Calculated properties

| formula | symmetry | functional | elastic constant (C11) [GPa] | elastic constant (C12) [GPa] | elastic constant (C13) [GPa] | elastic constant (C22) [GPa] | elastic constant (C23) [GPa] | elastic constant (C33) [GPa] |
|---|---|---|---|---|---|---|---|---|
| Sc5Pt6In | Immm | r2SCAN | 223 | 124 | 102 | 181 | 136 | 203 |